hybrid DFT (HSE06) run on NaPbH in P2_1/m finished: E_f = -0.1 eV atom⁻¹